| compound | space group | system | theory | remark | result |
|---|---|---|---|---|---|
| Nb5TiC3B3 | P3m1 | at 7.5 GPa | BLYP | - | density of states within about 0.4 eV of the Fermi energy 0.347 states/eV per atom |
| potassium bismuth niobium oxide K3BiNb2O9 | P4mm | +3.6% (001) biaxial strain, out-of-plane dimension fixed | rSCAN | - | density of states within about 0.4 eV of the Fermi energy 0.196 states/eV per atom |
| RhBi2 | P21/c | - | revPBE | - | density of states within about 0.4 eV of the Fermi energy 0.413 states/eV per atom |
| B2AlSb3 | P3m1 | - | DFT (LDA) | doubtful | density of states within about 0.4 eV of the Fermi energy 0.119 states/eV per atom |
| intermetallic IrCo2Cu2Al10 | P4mm | ε_biax = +3% in the (001) plane | RPBE | - | density of states within about 0.4 eV of the Fermi energy 0.448 states/eV per atom; elastic strain energy 14.45 meV/atom; direction-averaged in-plane stress σ_ip (positive for tension) 4.766 GPa |
| Co9S8 | Fm-3m | +1.5% biaxial strain in the (001) plane | DFT-PBEsol | - | density of states within about 0.4 eV of the Fermi energy 0.471 states/eV per atom |
| intermetallic TiTaNbCo9 | Amm2 | - | DFT-PBE | doubtful: the average over energy may be far from the value at the Fermi level itself, and can even change the other way | density of states within about 0.4 eV of the Fermi energy 1.034 states/eV per atom |
| Pb2CGe | Cm | ε_biax = -3% in the (100) plane | DFT-PBEsol | doubtful | density of states within about 0.4 eV of the Fermi energy 0.326 states/eV per atom; elastic strain energy 11.85 meV/atom |
| GeSi5C5Sn | P3m1 | ε_biax = -2.4% in the (0001) plane | DFT (LDA) | - | density of states within about 0.4 eV of the Fermi energy 0.149 states/eV per atom |
| Ga6N3P2As | P3m1 | +2.4% (0001) biaxial strain, out-of-plane dimension fixed | revTPSS | - | density of states within about 0.4 eV of the Fermi energy 0.070 states/eV per atom |
| Ti3CN2 | P21/m | ε_biax = -3% in the (001) plane | DFT-PBE | - | density of states within about 0.4 eV of the Fermi energy 0.344 states/eV per atom; elastic strain energy 33.95 meV/atom; direction-averaged in-plane stress σ_ip (positive for tension) -19.14 GPa |
| titanium platinum silicide TiPtSi2 | Pm | +2% [100] uniaxial strain | DFT-PBE | - | density of states within about 0.4 eV of the Fermi energy 0.609 states/eV per atom |
| Ca3NiReSe7 | I4mm | at 3 GPa | DFT-PBE | - | density of states within about 0.4 eV of the Fermi energy 0.545 states/eV per atom |
| hafnium titanium aluminum nitride Hf2Ti2AlN3 | P-3m1 | P = 8 GPa | PW91 | - | density of states within about 0.4 eV of the Fermi energy 0.272 states/eV per atom |
| vanadium platinum silicide VPt2Si3 | Pmc21 | - | optB88-vdW | - | density of states within about 0.4 eV of the Fermi energy 0.329 states/eV per atom |
| hafnium zirconium niobium oxide Hf2ZrNbO8 | Amm2 | ε_biax = +1% in the (010) plane | DFT-PBEsol | doubtful: the average over energy may be far from the value at the Fermi level itself, and can even change the other way | density of states within about 0.4 eV of the Fermi energy 0.302 states/eV per atom |